Pd2AuSe3 (space group No. 164), Bi dopant on an Au site, 1 in 6 by r2SCAN+SOC (remark: doubtful: it includes the strain energy of another functional's geometry) → ΔE_sub -0.9 eV
Au6AgIn2Sb (space group Cm), Pb substituting for In (10-fold site), 1 in 6 by mBEEF (remark: doubtful: it includes the strain energy of another functional's geometry) → ΔE_sub 0.6 eV